{"compound": "amorphous InGaZnO4 (cooled at 3 K/ps)", "system": "O atom (bonded to 1 In, 1 Ga and 1 Zn at 1.83 to 2.15 Å), defect-free, quenched sample 7", "method": "r2SCAN with semicore states", "remark": "such values missed their lab check; a learned potential made the glass", "quadrupole coupling C_Q of ¹⁷O [MHz]": 4.27}